Computed values

An O atom (bonded to 3 In and 1 Zn; 3.72 Å from the defect) at an O vacancy (charge +2; the missing O was bonded to 3 In and 1 Zn; nearest metals Zn at 2.1 Å, In at 2.4 Å, In at 2.5 Å, In at 3.0 Å and Zn at 3.7 Å) in amorphous indium-zinc oxide (2:1 In:Zn) was studied in LAK on r2SCAN geometries (remark: such values missed their lab check; a learned potential made the glass; includes a lasting rearrangement of the glass), where its nuclear quadrupole coupling constant C_Q of ¹⁷O equals 4.26 MHz.